Calculated properties

crystal & case & theory & remark & result \\
\hline
atomic B on the W(110) surface & 1.8 B atoms/nm², most stable site & r2SCAN+rVV10 on rescaled rev-vdW-DF2 geometries & the same calculation in rev-vdW-DF2 missed its lab check on pure metals & B chemisorption energy (gas ref. BH$_{3}$ − 3/2 H$_{2}$, exothermic negative) -1.25 eV \\
adsorbed P on the stepped (211) face of Rh & 1.4 P atoms/nm², most stable site & rev-vdW-DF2 & this method missed its lab check on pure metals & P chemisorption energy (gas ref. PH$_{3}$ − 3/2 H$_{2}$, exothermic negative) -2.96 eV \\
atomic Cl on the Si-terminated C49-TiSi2(021) surface & axes a < c < b, 1.2 Cl atoms/nm², most stable site & RPBE on rescaled rev-vdW-DF2 geometries & the same calculation in rev-vdW-DF2 missed its lab check on pure metals; the real surface would probably be partly covered by its own adatoms & reaction energy of HCl(g) → Cl* + ½ H$_{2}$(g), negative if exothermic -0.97 eV \\
clean (2×2)-reconstructed InN(000$\bar{1}$) with indium adatoms & reaction GaCH3(g) → GaCH3* (adsorption of a growth species), 1.30 nm² cell & RPBE//r2SCAN+rVV10 & not checked against measurements; a bond of the slab itself opens & E$_{ads}$ (negative for exothermic adsorption) -3.14 eV \\
atomic Cl on the N-terminated ε-TaN(10-11) surface & 1.2 Cl atoms/nm², most stable site & r2SCAN+rVV10 on rescaled rev-vdW-DF2 geometries & the same calculation in rev-vdW-DF2 missed its lab check on pure metals & reaction energy of HCl(g) → Cl* + ½ H$_{2}$(g), negative if exothermic -2.63 eV \\
HF (one molecule) on pristine free-standing single-layer InSe & - & RPBE-D3(0) on r2SCAN+rVV10 geometries & r2SCAN+rVV10 missed its lab check on the few such cases measured & adsorption energy at the physisorption minimum (negative for binding) -0.134 eV \\
single O$_{2}$ molecule on free-standing 1H-MoS$_{2}$ monolayer with a nearest top-bottom pair of S vacancies & - & RPBE-D3(0) on r2SCAN+rVV10 geometries & r2SCAN+rVV10 missed its lab check on the few such cases measured; the molecule can also react with the sheet & adsorption energy at the physisorption minimum (negative for binding) -0.136 eV \\
one He atom on free-standing monolayer h-BN with a triangular 16-atom hole (ten B and six N) whose 12 rim atoms are replaced by O & the relaxed defect's two sides differ, and one is called the upper & RPBE-D3(0) on r2SCAN+rVV10 geometries & r2SCAN+rVV10 missed its lab check on the few such cases measured & energy of the upper-side physisorbed state relative to the separated gas and sheet, negative if bound -0.026 eV \\